Calculated properties

Calculations on w-Al₀.₆₇Sc₀.₃₃N:(Si,C) with Si substituting 2.08% of cations and C substituting 2.08% of anions (stress-free, one quasi-random Al31Sc16SiCN47 cell, lowest unconstrained path found for polarization reversal in 48 formula units) with DFT (r2SCAN) (remark: not checked against measurements) yield a switching barrier of 56.1 meV per formula unit. Calculations on an O atom (bonded to 2 In and 2 Zn at 1.96 to 2.23 Å) in a-InZnO (In:Zn = 1:1) (defect-free, quenched sample 7) with r²SCAN with semicore states (remark: such values missed their lab check; a learned potential made the glass) yield a quadrupole coupling C_Q of ¹⁷O of 4.78 MHz. Calculations on a Si dangling bond (backed by two Si and one Ge) near the interface of HfO2/SiO2 on Si0.75Ge0.25(001) strained to Si (0.4 Å into the Si0.75Ge0.25 from interface 1, the upper (001) face of Si0.75Ge0.25 against SiO2, total charge 0, reaction: Si-H + H′2 → Si-H′ + HH′) with r²SCAN+rVV10 + transition-state theory with a kT/h prefactor (remark: one path at one site in one model; more than one step, with one saddle converged; the same calculation in HSE06 missed its lab check) yield a log10 of the zero-point-corrected forward rate per second (at 125 °C) of -20.5, a log10 of the zero-point-corrected forward rate per second (at 400 °C) of -6.6, a log10 of the zero-point-corrected reverse rate per second (at 125 °C) of -16.8 and a log10 of the zero-point-corrected reverse rate per second (at 400 °C) of -4.4. With r²SCAN molecular dynamics, we obtain for the recoil ejection of O from the surface of initially adsorbate-free Ru(101̄0) slab with O added at an areal density of 6.5 nm⁻² (kick along the outward normal to the O atom, which has 3 O-Ru bonds to the surface and is outermost, 0.92 nm² cell at 0 K, one trajectory after a recoil of 6.101 eV) a magnetic moment within the O's atomic spheres (at 6.56 fs) of 0.00 μB, a magnetic moment within the O's atomic spheres (at 14.88 fs) of 0.92 μB, a magnetic moment within the O's atomic spheres (at 25.95 fs) of 1.18 μB, a magnetic moment within the O's atomic spheres (at 39.97 fs) of 1.33 μB and a magnetic moment within the O's atomic spheres (at 62.83 fs) of 1.43 μB. Calculations on atomic nitrogen incorporated interstitially just below the (100)-oriented Rh surface (the most weakly bound atom of an adsorbed layer of 10.4 N atoms/nm² (6 per cell), with the others left on the surface, most stable site up to 2.15 Å deep) with RPBE on rescaled rev-vdW-DF2 geometries (remark: the same calculation in rev-vdW-DF2 missed its lab check on pure metals; a whole plane shifted sideways, so it may depend on the slab's size; metastable, as a structure with one of the layer's atoms under the surface lies lower; reference state: metastable, as a structure with two adatoms bonded lies lower) yield an energy relative to N on the surface of 0.38 eV. With rev-vdW-DF2, we obtain for the dissociation of adsorbed CH₂OH into adsorbed HCHO and H on Ir(100) (remark: this method missed its lab check) an activation barrier from the adsorbed reactant of 0.54 eV. With PBEsol on HSE06 geometries, we obtain for a Co-for-Si substitution in beta-silicon carbide (3C polytype, charge 0, spin 1/2, about Cs symmetry) (remark: another electronic state than HSE06's) a net spin on all the C atoms of 0.29 electrons, a net spin on all the Co atoms of 0.48 electrons and a net spin on all the Si atoms of 0.23 electrons. With r²SCAN on HSE06 geometries, we obtain for a Ga-for-P substitution in zinc-blende indium phosphide (charge +3, spin 1/2, about Cs symmetry, nucleus: In with 3 P at 2.51 to 2.56 Å and 1 Ga at 2.78 Å, 2.78 Å from the atom with the most spin, mean of 2 alike) (remark: this charge is never the stable one) a net spin on the atom (in its Voronoi cell) of 0.129 electrons. With RPBE on r²SCAN geometries, we obtain for Cd interstitial migration in hexagonal titanium silicon carbide (space group P6₃/mmc, No. 194) (remark: not checked against measurements) a migration barrier (within the (001) plane) of 0.62 eV and a solution energy at the highest saddle (against bulk Cd) of 3.02 eV. With ωB97M-V//ωB97X-D3(BJ), we obtain for the gas-phase protolysis W(CH3)5F + HF → W(CH3)4F2 + CH4 a Eckart tunneling factor at the highest transition state (100 °C) of 1.5, a Eckart tunneling factor at the highest transition state (200 °C) of 1.3, a Eckart tunneling factor at the highest transition state (300 °C) of 1.2 and a Eckart tunneling factor at the highest transition state (400 °C) of 1.1. Calculations on nitrogen at a Σ = 19 (331)[11̄0] symmetrical tilt boundary in an fcc copper bicrystal (one solute atom per 1.11 nm²) with DFT (r2SCAN) (remark: this method missed its lab check) yield a segregation energy from an interstitial site in bulk Cu (negative if bound) (most stable site) of -0.70 eV. With RPBE, we obtain for an ordered substitutional alloy with S occupying 1/8 of the N sites in titanium nitride (space group Fm3̄m, No. 225) (neutral Ti8N7S cell of symmetry Fm-3m) a mean lattice constant a (of the host's cell) of 4.380 Å.